Task: estimate the r2SCAN meta-GGA result for B6Co6CrMn4V (space group Pmm2).
Answer: site magnetic moment (max.) 2.80 Bohr magnetons, saturation magnetisation μ_0M_s 1.36 T, magnitude of the spin polarisation P at the Fermi energy 53 % and energetic preference for ferromagnetism over the lowest-lying alternative ordering 85 meV per magnetic atom

Q: What does r²SCAN0 give for CsO3P (space group Pnma)?
A: The calculated bandgap energy is 7.78 eV.

Q: What does r2SCAN meta-GGA give for Ga2N3Sc (space group Imm2)?
A: The volume is 12.0 A^3/atom.

Q: What does r2SCAN meta-GGA give for BaMg2O3 (space group Immm)?
A: The D_calc is 4.90 g/cc, the energy relative to competing phases is 46 meV/atom and the atomisation energy per atom is 5.19 eV/atom.

Q: What does r2SCAN meta-GGA give for Ir3O5 (space group Pm) (remark: the magnetic order is undecided)?
A: The site magnetic moment (max.) is 0.13 Bohr magnetons, the saturation magnetisation μ_0M_s is 0.01 T, the magnitude of the spin polarisation P at the Fermi energy is 0.00 % and the energetic preference for ferromagnetism over the lowest-lying alternative ordering is 1 meV per magnetic atom.

Task: estimate the r2SCAN meta-GGA result for Cu5ScO4 (space group Pbcn).
Answer: formation energy -1.30 eV/atom

Q: What does r²SCAN+rVV10 give for MoNb2Te4 (space group P2_1/m)?
A: The D_calc is 7.34 g/cc, the energy relative to competing phases is 64 meV/atom, the atomisation energy per atom is 4.63 eV/atom and the Fermi-level density of states is 0.19 per eV per atom.

Task: estimate the r²SCAN+U result for CoLaO5Sr2 (space group Pmma).
Answer: formation energy -2.78 eV/atom

Q: What does r2SCAN meta-GGA give for Fe2Pt (space group I4/mmm)?
A: The magnetization M is 2.14 Bohr magnetons per atom.

Q: What does r2SCAN meta-GGA give for In3N4Y (space group Pmn2_1)?
A: The D_calc is 6.27 g/cc, the energy relative to competing phases is 67 meV/atom and the atomisation energy per atom is 4.31 eV/atom.

Q: What does r²SCAN+rVV10 give for Ag2Bi2PbRa2Sr2Te6 (space group R-3m)?
A: The modulus of elasticity in shear is 16 GPa and the tensile modulus is 41 GPa.

Task: estimate the r²SCAN+rVV10 result for MgPSSc (space group Pnma).
Answer: magnetization M 0.00 Bohr magnetons per atom

Q: What does G0W0 from HSE06 with spin-orbit coupling give for BiSe2Tl (space group R-3m)?
A: The signed inversion gap at the G0W0 level (negative when bands are inverted) is 0.07 eV and the G0W0 class margin is 0.07 eV.

Q: What does r2SCAN meta-GGA give for Ba2HfIrO6 (space group P6_3/mmc)?
A: The D_calc is 8.76 g/cc, the energy relative to competing phases is -3 meV/atom and the atomisation energy per atom is 6.22 eV/atom.

Q: What does r2SCAN meta-GGA give for the (110) surface of Al2MgN4Si (space group Pc) (remark: may be polar)?
A: The surface energy is 2.24 J/m².

Q: What does r2SCAN meta-GGA give for Ag2Pd3Se4 (space group P2_1/c)?
A: The formation energy is -0.32 eV/atom.

Q: What does r2SCAN meta-GGA give for Al4CrCu8GeO14 (space group Cm)?
A: The magnetization M is 0.00 Bohr magnetons per atom.

Task: estimate the r2SCAN meta-GGA result for CoFeLi4S4 (space group Pm).
Answer: formation energy -1.08 eV/atom

Q: What does r²SCAN+rVV10 give for PbGeTe2 (space group R3m) (no spin)?
A: The D_calc is 7.25 g/cc and the atomisation energy per atom is 3.28 eV/atom.

Task: estimate the r2SCAN meta-GGA result for NaO6OsSrTc (space group R3).
Answer: magnetization M 0.00 Bohr magnetons per atom

Q: What does HSE06 hybrid DFT give for BaCuO2 (space group Cmcm)?
A: The magnetization M is 0.25 Bohr magnetons per atom.

Q: What does HSE06 hybrid DFT give for MgC2 (space group P42/mnm)?
A: The calculated smallest direct gap is 3.94 eV.

Q: What does r²SCAN+rVV10 give for the (210) surface of Fe2Nb (space group Fd-3m)?
A: The electron work function is 4.02 eV.

Q: What does r2SCAN meta-GGA give for BaIn2Se5Sr (space group Cmcm)?
A: The magnetization M is 0.00 Bohr magnetons per atom.